First-principles data

[GGA-PBEsol] tetragonal Nb5WCo4 [P4/mmm], in the Nb5WMo4 lattice: magnetic moment per atom = 0.67 μB per atom